crystal & space group & case & method & electrical resistivity at 300 K [micro-ohm cm] \\
\hline
ordered Mg0.25Cd0.75 & I4/mmm & at the lattice parameters of MgAg3 & r²SCAN & 3.5 \\
Ti2TaSn intermetallic & P4/mmm & - & GGA-PBEsol & 29.5 \\
LaRhGe & P4/nmm & - & GGA-PBEsol & 58.1 \\
MoNb5C3N3 & P3m1 & - & GGA-PBEsol & 27.7 \\